First-principles data

compound	space group	case	method	VBM depth below vacuum [eV]
half-Heusler lithium zinc arsenide	F$\bar{4}$3m	(110) face, slab thickness = 16.6 Å	GGA-PBEsol	3.96
monoclinic AgCrO$_{3}$F	C2/m	isolated sheet, layer count 2	r²SCAN+D3(BJ)	7.63
wolframite-type MgWO4	P2/c	(001) surface, 9.9 Å film	LAK	7.57
triclinic LaCoN$_{3}$	P$\bar{1}$	(100) face, slab thickness = 12.1 Å	BLYP	2.41
monoclinic AgTl$_{3}$Te$_{2}$	P2$_{1}$/c	(100) face, slab thickness = 9.9 Å	HSE06 hybrid DFT	4.66
trigonal CsGaBiH	P3m1	(11$\bar{2}$0) face, slab thickness = 9.1 Å	AM05	3.39
triclinic CuPbAsO$_{4}$	P$\bar{1}$	(010) face, slab thickness = 11.4 Å	HLE16	6.95
orthorhombic yttrium scandate	Pnma	(001) face, slab thickness = 10.8 Å	DFT-LDA	5.92
orthorhombic MgCdZnS$_{3}$	Imm2	(010) face, slab thickness = 7.9 Å	LDA+U	6.32
tetragonal Pb$_{3}$Sn$_{2}$S$_{3}$Se$_{2}$	I4mm	(110) face, slab thickness = 11.8 Å	optPBE-vdW	4.57
tetragonal Cd$_{5}$SSe$_{4}$	I$\bar{4}$	(100) face, slab thickness = 4.8 Å	r2SCAN meta-GGA	6.21
orthorhombic MgNiO$_{3}$	Pnma	(100) face, slab thickness = 5.1 Å	AM05	5.80
NbVO5	P21/m	(010) surface, 7.4 Å film	vdW-DF	6.83
monoclinic CsAuSe$_{3}$	C2/c	(001) face, slab thickness = 3.5 Å	HISS+SOC	5.67
rhombohedral Cd$_{5}$STe$_{4}$	R3m	(11$\bar{2}$0) face, slab thickness = 4.5 Å	GGA-PBEsol	5.48
germanium phosphide	-	isolated sheet	r2SCAN meta-GGA	5.97